First-principles data

Compound & Symmetry & Case & Functional & Remark & Result \\
\hline
baddeleyite-type hafnium(IV) oxide & - & Al substitutional on Hf, charge +1, spin 1, about C1 symmetry, nucleus: O with 3 Hf at 2.03 to 2.18 Å, 2.71 Å from the atom with the most spin & r²SCAN on HSE06 geometries & a lower, rearranged state exists; in a test radical the isotropic part was over 25% off the all-electron value & isotropic ¹⁷O HFCC -7.39 MHz; ¹⁷O anisotropic HFCC A$_{aniso}$ (A∥ = A$_{iso}$ + 2A_aniso) -5.79 MHz \\
α-Al2O3 & R-3c & Si on Al's site next to a vacancy of Al, charge 0, spin 1, about C1 symmetry, nucleus: O with 3 Al at 1.87 to 1.94 Å, with the most spin, mean of 2 alike & PBEsol on HSE06 geometries & - & isotropic ¹⁷O HFCC -13.7 MHz; ¹⁷O anisotropic HFCC A$_{aniso}$ (A∥ = A$_{iso}$ + 2A_aniso) -45.6 MHz; quadrupolar coupling constant χ of oxygen-17 -8.72 MHz; N↑ − N↓ in the atom's Voronoi cell 0.592 electrons \\
alpha-quartz silicon(IV) oxide & #154 & Re substitutional on Si, charge -1, spin 2, about C2 symmetry, nucleus: O with 1 Si at 1.58 Å and 1 Re at 1.97 Å, 1.97 Å from the atom with the most spin, mean of 2 alike & HSE06 & the ground state is unsure & isotropic ¹⁷O HFCC -4.48 MHz; ¹⁷O anisotropic HFCC A$_{aniso}$ (A∥ = A$_{iso}$ + 2A_aniso) 2.52 MHz; quadrupolar coupling constant χ of oxygen-17 -3.83 MHz; EFG asymmetry parameter η 0.58; N↑ − N↓ in the atom's Voronoi cell 0.176 electrons; s-orbital spin population in the atom's PAW sphere 0.002 electrons \\